First-principles data

Ca4GeTe5 (space group I4, No. 79); PET-OMAD-S (machine-learned potential); cell volume per atom 30 Å³ per atom